Simulation summary

When cubic Mn₃V (Pm-3m) is calculated with MACE-MPA-0 (machine-learned potential), the lowest q = 0 optical phonon frequency ν_opt (minus sign if imaginary) is 47.85 1/cm.